DFT results

Crystal & Case & Method & Remark & log₁₀ of the uptake selectivity ratio, oxidized W over SiO$_2$, at 250 °C & log₁₀ of the uptake selectivity ratio, oxidized W over SiO$_2$, at 400 °C & log₁₀ of the uptake selectivity ratio, oxidized W over SiO$_2$, at 550 °C \\
\hline
amorphous WO$_3$ surface (4.1 OH nm⁻²) representing the native oxide on W compared with the amorphous SiO$_2$ surface (4.1 OH nm⁻²) & initial uptake of MoOF4 with no inhibitor, at 10 Pa precursor & transition-state theory on HSE06-D3(BJ)//r2SCAN+rVV10 (no better than guessing on published processes) & r2SCAN+rVV10 missed its lab check on sticking probabilities; first steps on ideal surfaces, not a film's selectivity; one patch of a glass that a learned potential made; the slab has a lower form; this approach missed its lab check on selectivity; uptake on oxidised W may be too high & -0.1 & 0.2 & 0.4 \\